Computed values

Ag2N2C2SO [Pm, #6]
functional: r²SCAN+D3(BJ)
average electron effective mass: 0.69 m_0

Hf4Pt4AlInSb2 [I-4, #82]
functional: vdW-DF-cx
average electron effective mass: 0.73 m_0

TiP2O6F2 [P-3m1, #164], ultrathin sheet, 3 layers
functional: HISS
average electron effective mass: 1.04 m_0

CaBi2F8 [I4/mmm]
functional: PBEsol
average electron effective mass: 0.52 m_0

SnGeS2Se2 [P1, #1]
functional: BEEF-vdW
average electron effective mass: 0.39 m_0

AgCuAl2S4 [I-42m, #121]
functional: HSE06
average electron effective mass: 0.25 m_0

YNbO4 [P2/c]
functional: BLYP
average electron effective mass: 1.89 m_0

FeOs3In12 [Amm2]
functional: TM
remark: doubtful: the gap is so narrow that the bands may be inverted
average electron effective mass: 0.78 m_0

Cs2MoOCl5 [I4mm, #107]
functional: r2SCAN
average electron effective mass: 2.22 m_0

In2Al2SSe3 [Pm]
functional: LDA
average electron effective mass: 0.24 m_0

AsSeCl [C2/m, #12], ultrathin sheet, 1 layer
functional: rVV10
average electron effective mass: 0.26 m_0

MnGeCl4 [C2/m]
functional: rVV10
remark: doubtful
average electron effective mass: 2.19 m_0

ZrSn4S2Se8 [Cm, #8]
functional: r²SCAN+D3(BJ)
average electron effective mass: 0.62 m_0

CaPb4S5 [Immm, #71]
functional: WC
average electron effective mass: 0.26 m_0

Hg2SiGeO6 [R-3, #148]
functional: r2SCAN
average electron effective mass: 0.18 m_0

stannous oxide [Pca21, #29], ultrathin sheet, 1 layer
functional: HSE06
average electron effective mass: 0.67 m_0